Calculated properties

1. In1 Nb8(110) surface (space group I4/mmm, no. 139), 20.8 Å film: r2SCAN+rVV10 calculated band gap 0.00 eV
2. Br6 In1 Sn1 V1 (space group P312, no. 149), sulfur-on-bromine substitution (S_Br), 1 in 18: PBEsol net spin moment of the cell 5 μB, largest spin moment on one atom 1.971 μB
3. La3 Ni14 Y1 (space group R3m, no. 160): r2SCAN net moment 0.16 μB per atom
4. Os1 Pd4 Ru2 (space group C2/m, no. 12): PBEsol density of states within about 0.4 eV of the Fermi level 1.116 states/eV per atom, shear modulus (Hill average) 131.0 GPa, Young's modulus (Hill average) 337.6 GPa, highest zone-centre vibration of the computed cell 241.5 cm⁻¹, energy of mixing from Os3Pd4 and Ru3Pd4 in the C2/m structure -7.760 meV/atom, Poisson's ratio (Hill average) 0.288
5. Al3 Hf2 Ti1(10-10) surface (space group P63/mmc, no. 194), 13.9 Å film: r2SCAN work function 4.00 eV
6. Co3 Ge4 La2 Ru1 (space group P-4m2, no. 115), neutral germanium vacancy defect (VGe) (next to 2 Co and 2 Ru), 30-atom cell: r2SCAN+rVV10 density of states within about 0.4 eV of the Fermi level 0.651 states/eV per atom, spin polarisation near the Fermi level 4.42 %, largest spin moment on one atom 1.086 μB
7. Cr1 K1 O6 Os1 (space group P312, no. 149): HSEsol (remark: not the ground state) calculated band gap 0.70 eV
8. Au3 Cu2 Zr3(10-10) surface (space group P-62m, no. 189), 17.8 Å film: SevenNet-l3i5 (machine-learned potential) surface energy 1.32 J/m²
9. Al1 Bi1 Te3(010) surface (space group P21/m, no. 11), 8.3 Å film: r2SCAN electron affinity 4.16 eV
10. S3 Sn2 (space group R-3, no. 148): AK13 mean electron mass 0.76 electron masses
11. Ag2 Al2 Ba1 (space group P4/nmm, no. 129): HISS density of states within about 0.4 eV of the Fermi level 0.504 states/eV per atom
12. alpha-quartz GeO2 (space group P3121, no. 152), cadmium-on-germanium substitution (CdGe), 11.1% Cd: CAM-B3LYP (remark: doubtful) calculated widest gap near the Fermi level 3.855 eV [measured: undoped GeO2 (hexagonal, quartz type, P3121): band gap 6.6 eV]
13. Ag1 Ir1 Ru6 (space group P4/mmm, no. 123), platinum-on-silver substitution (PtAg), 1 in 4: r2SCAN+SOC density of states within about 0.4 eV of the Fermi level 1.096 states/eV per atom
14. Nb6Zn7 (space group R-3m), Ta substituting for Nb (15-fold site), 1 in 24: HSE06 substitution energy -0.02 eV
15. Ga1 In6 (space group C2/m, no. 12), cadmium-on-indium substitution (CdIn) (next to 2 Ga and 10 In), 1 in 24: r2SCAN density of states within about 0.4 eV of the Fermi level 0.373 states/eV per atom
16. Ag1 Cl6 Co1 Rb2 (space group Fm-3m, no. 225), gold-on-cobalt substitution (AuCo), 1 in 4: r2SCAN (remark: doubtful: the moment doesn't fit the electron count, so bands are partly filled on this k-mesh) calculated widest gap near the Fermi level 0.264 eV, calculated gap between filled and empty levels 0.000 eV